First-principles data

Within r²SCAN, a neutral missing Ni atom in Ni6Zn2C (space group No. 225) (calculated in a cell of 36 atoms) is found to have an average DOS within approximately ±0.4 eV of the Fermi level of 0.426 states/eV per atom. Within LDA, RbLiBr2 (space group Immm) is found to have a calculated max. energy gap near E_F of 3.893 eV and a calculated energy separation between the highest filled and lowest empty states of 3.893 eV. Within WC, BaTlSb(10-10) (space group No. 186) (8.4-Å-thick slab) (remark: doubtful: it includes the strain energy of another functional's geometry) is found to have a surface formation energy of 0.74 J m-2. Within BEEF-vdW, Cu substituting for Pt (site 3 of 4) in HfPt9Sn2 (space group No. 123) (sublattice concentration 1/36) is found to have an average DOS within approximately ±0.4 eV of the Fermi level of 0.279 states/eV per atom. Within GW (G0W0@HSE06), NbCoTe2 (space group No. 156) is found to have a calculated max. energy gap near E_F of 1.152 eV and a calculated energy separation between the highest filled and lowest empty states of 1.152 eV. Al4PAs2Sb (space group No. 82) was studied in optB88-vdW (remark: doubtful), where its electron band mass equals 0.20 mₑ. The neutral H interstitial in Fr2ZnTe2 (space group No. 15) (calculated in a cell of 30 atoms) was studied in HISS, where its calculated max. energy gap near E_F equals 1.776 eV, its calculated energy separation between the highest filled and lowest empty states equals 1.776 eV, its net spin magnetisation per cell equals 1 μB and its maximum spin magnetic moment on a single atom equals 0.816 μB. Within LDA, a (10-10) film of WRu5 (approximately 8 Å in thickness, {11-20}-oriented with respect to the parent hexagonal axes) is found to have a work function Φ of 4.47 eV. CaCr2B6 (space group No. 71) was studied in PBEsol, where its formation energy from the elements equals -0.49 eV/atom. Within PBEsol, a neutral Mn vacancy (site 3 of 4) in Mn7InN2 (space group P4/mmm) (40-atom cell, from the pure elements) (remark: doubtful) is found to have a defect formation energy of 2.22 eV. Within r²SCAN, the (001) surface of CuAl6 (space group I4/mmm) (13.4 Å film) is found to have a mean nearest-neighbor separation of 2.721 Å, a film thickness measured between the outermost atomic centers of 11.42 Å and a separation of the closest pair of atoms of 2.587 Å. Within BEEF-vdW, the (010) surface of Ni3Sb2As2 (space group P21/c) (15.9 Å film) is found to have a calculated band gap E_g of 0.00 eV.